DFT results

Pd2Ni3 [I4/mmm]
functional: r2SCAN meta-GGA
electronic density of states near the Fermi level (within about 0.2 eV): 1.227 states/eV per atom
near-E<sub>F</sub> spin polarization: -71.82 %
maximum local spin moment: 0.872 Bohr magnetons

PbSnNb<sub>2</sub>O<sub>6</sub> [#123]
functional: LAK
electronic density of states near the Fermi level (within about 0.2 eV): 0.405 states/eV per atom

Fe<sub>2</sub>Ni<sub>3</sub>Ag<sub>3</sub> [#99]
functional: LAK
electronic density of states near the Fermi level (within about 0.2 eV): 0.782 states/eV per atom
maximum local spin moment: 3.323 Bohr magnetons

CrP<sub>2</sub> [#191]
functional: DFT (PBEsol)
remark: not the ground state
electronic density of states near the Fermi level (within about 0.2 eV): 0.985 states/eV per atom
average Fermi velocity: 3.814 10⁵ m/s
near-E<sub>F</sub> spin polarization: 42.37 %
stiffness matrix element C11: 112.0 GPa
stiffness matrix element C12: 153.6 GPa
stiffness matrix element C13: 45.59 GPa

ZnAuAlO4 [R3m], at 8 GPa
functional: DFT-LDA
electronic density of states near the Fermi level (within about 0.2 eV): 0.325 states/eV per atom

TiPBr, free-standing 2D crystal
functional: DFT (PBEsol)
remark: doubtful
electronic density of states near the Fermi level (within about 0.2 eV): 0.193 states/eV per atom

TaMoS4, sheet, on the lattice of TaMoSe4
functional: DFT (PBE)
electronic density of states near the Fermi level (within about 0.2 eV): 0.393 states/eV per atom

Sn2PbSi5 [Cm]
functional: DFT (PBE)
electronic density of states near the Fermi level (within about 0.2 eV): 0.069 states/eV per atom
modulus of rigidity (Hill average): 34.58 GPa
VRH Young's modulus: 86.28 GPa